Calculated properties

RPBE gives Cd2ZnTe3 in Cm (remark: doubtful: it includes the strain energy of another functional's geometry) a formation energy of -0.49 eV per atom. PBE+U predicts that MgCo7O8 in Cm has a formation energy of -1.51 eV per atom. DFT (PBE) predicts that Co₁₂Sm₂P₇ in P6̄ has a formation energy of -0.78 eV per atom. PBE+U gives perovskite GaGdO₃ a formation energy of -3.06 eV per atom. optB88-vdW gives NbW₃S₅Se₃ in P3m1 (remark: doubtful: it includes the strain energy of another functional's geometry) a formation energy of -0.90 eV per atom. DFT (PBEsol) gives SrCdLi₂H₆ in P4/mmm a formation energy of -0.12 eV per atom. PET-OMat-S (machine-learned potential) predicts that VNb₄C₂N₃ in Cm has a formation energy of -0.79 eV per atom. PET-OMat-S (machine-learned potential) predicts that TiZr₂HfN₄ in Pmm2 has a formation energy of -1.72 eV per atom. SevenNet-l3i5 (machine-learned potential) predicts that Sr3Nb2SnO9 in P-3m1 has a formation energy of -2.53 eV per atom. DFT (PBEsol) predicts that YSc3GaN5 in Cm has a formation energy of -1.59 eV per atom. DFT (PBEsol) predicts that CuNiPtMo₉ in P4mm has a formation energy of 0.06 eV per atom. revTPSS predicts that PtCr₃SeTe₃ in P3m1 (remark: doubtful: it includes the strain energy of another functional's geometry) has a formation energy of -0.05 eV per atom.